Simulation summary

compound  symmetry  case  theory  remark  result  experiment
IrP2  P21/c  -  HSE06 hybrid DFT  -  total magnetic moment per atom 0.00 Bohr magnetons per atom  -
Fr₄SeCl₂  Cmmm, #65  -  DD-r²SCANH with spin-orbit coupling  -  smallest vertical gap relative to the band gap E_g, both from DD-r2SCANH 0.17 eV  -
Cu₃NbO₄  I-42m, #121  -  r²SCAN+U  -  total magnetic moment per atom 0.00 Bohr magnetons per atom  -
Sb(BO₃)(TeO₃)  P31c, #159  -  a fit to the RPA's screening (on r²SCAN's bands)  -  inverse screening length μ 1.38 Å⁻¹  -
Re₈BC  P-6m2, #187  -  r2SCAN meta-GGA  -  average volume per atom 12.9 Å³/atom  -
TiAl3  I4/mmm  -  linear response in r²SCAN  -  r2SCAN electron-phonon coupling constant λ including any spin-orbit correction 0.14  -
CuAlSi₂As₄  I-4, #82  temperature: 300, grain: 1000  HSE06 hybrid DFT  -  HSE06 lattice thermal conductivity κ_lat in the c direction at 300 K from the phonon Boltzmann equation 27.76 W/m·K  -
LiNi₆O₇  R-3, #148  -  r2SCAN meta-GGA  -  formation enthalpy -1.26 eV atom⁻¹  -
PdSi₄O₉N₂  P-1, #2  -  BSE on r²SCAN  -  X-ray linear dichroism (XLD) at the nitrogen K edge 18.19 Mb; energy of the first N K-edge peak below the conduction band minimum (BSE) 4.4 eV  -
NaZnSb (sodium zinc antimonide)  Pbca, #61  (010) facet  r2SCAN meta-GGA  -  surface energy 0.45 J m⁻²  -
rock-salt magnesium telluride  -  -  r2SCAN meta-GGA  -  crystallographic density D_x 4.79 g/cc; decomposition energy ΔE_d (compound minus competing phases) 72 meV atom⁻¹; cohesive energy 2.98 eV atom⁻¹  MgTe (phase not stated): cohesive energy 571 kJ/mol (heats of formation); MgTe (wurtzite, P63mc): density 3.85 g/cm³
Y₃N₂  Pnma, #62  -  r2SCAN meta-GGA  -  formation enthalpy -1.52 eV atom⁻¹  -
Ba2Pd  I41/amd  -  DFT (PBEsol)  -  G-modulus 10 GPa; Young modulus 24 GPa  -
MoN₂H₂  P6₃/mmc, #194  -  r²SCAN+rVV10  -  G-modulus 72 GPa; Young modulus 172 GPa  -
SrGe8  P-3m1  (0001) surface  r2SCAN meta-GGA  -  surface energy 0.95 J m⁻²  -
B₅PS  P6₃mc, #186  -  r²SCAN with the gap of HSE06, with independent particles  -  largest principal refractive index in the long-wavelength limit 2.71; oscillator energy in the single-oscillator model of refractive index dispersion 6.7 eV  -
FeVO₄ (ferric vanadate)  Cmcm, #63  (011) facet  r²SCAN+U  -  VBM depth below vacuum 7.90 eV  -
In4GaP5  Cmc21  -  HSE06 hybrid DFT  -  total magnetic moment per atom 0.00 Bohr magnetons per atom  -
GeIrSe  P2₁/c, #14  -  DD-RSH-CAM with spin-orbit coupling  -  theoretical DD-RSH-CAM minimum direct gap minus fundamental gap 0.16 eV  -
V3W  R-3m  (10-11) surface  DFT (PBEsol)  -  work function Φ 4.43 eV  -
Ga₃Mo₄Se₁₀S  P321, #150  -  r²SCAN+rVV10  -  crystallographic density D_x 5.87 g/cc; decomposition energy ΔE_d (compound minus competing phases) 22 meV atom⁻¹; cohesive energy 4.24 eV atom⁻¹  -
LiMg₂SbP  Cm, #8  -  r2SCAN meta-GGA  -  width of the transparency window above the lowest plasmon 0.00 eV; energy width of the hyperbolic regime 1.71 eV; metric chroma (C*) 13; L* value 56; CIELAB a* 13; b* 0.0  -
HfSnS₃  Pnma, #62  -  HSE06+D3  -  theoretical E_gap 1.40 eV  -
SrY₅P₂S₄  P-3m1, #164  -  r2SCAN meta-GGA  -  width of the transparency window above the lowest plasmon 0.46 eV; energy width of the hyperbolic regime 0.10 eV; metric chroma (C*) 32; L* value 34; CIELAB a* 22; b* -24  -
CdV4O11  C2/m  -  r2SCAN meta-GGA  -  theoretical E_gap 1.98 eV  -
ordered Mg₀.₂₅Cd₀.₇₅Sb₂  C222, #21  -  r²SCAN+rVV10  -  average volume per atom 31.2 Å³/atom  -
Hf3CN  Fddd  -  r2SCAN meta-GGA  -  formation enthalpy -1.30 eV atom⁻¹  -
ScZr₃C₄  Pm-3m, #221  -  r²SCAN, from the Fermi surface  -  average unscreened plasma frequency 4.92 eV  -
NdScCr₂B₈  Amm2, #38  -  r2SCAN meta-GGA  4f moments left out  total magnetic moment per atom 0.00 Bohr magnetons per atom  -
PbZnF₆  R-3, #148  -  DD-r²SCANH with spin-orbit coupling  -  smallest vertical gap relative to the band gap E_g, both from DD-r2SCANH 0.00 eV  -
TbScB₄  P6/mmm, #191  -  phonons alone in r²SCAN, at 300 K  -  electron MFP at 300 K from r²SCAN 9.8 nm  -
Mg₄BeSe₅  I-4, #82  -  r²SCAN+rVV10  -  crystallographic density D_x 3.47 g/cc; decomposition energy ΔE_d (compound minus competing phases) 45 meV atom⁻¹; cohesive energy 3.79 eV atom⁻¹  -